Simulation summary

| crystal | symmetry | case | functional | remark | result |
|---|---|---|---|---|---|
| Ni₃Al | Pm3̄m | Al lattice sites left vacant at random, 5.8 per 100 lattice sites, i.e. 23% of the Al sublattice, ferromagnetic initialization | DFT-PBEsol | - | typical dNN(Al–Al) 3.44 Å; typical dNN(Al→Ni) 2.44 Å; typical dNN(Ni–Ni) 2.42 Å |
| CoAl | Pm3̄m | Al lattice sites left vacant at random, 11.8 per 100 lattice sites, i.e. 24% of the Al sublattice, ferromagnetic initialization | DFT-PBEsol | not fully relaxed | typical dNN(Al–Al) 2.71 Å; typical dNN(Al→Co) 2.37 Å; typical dNN(Co–Co) 2.60 Å |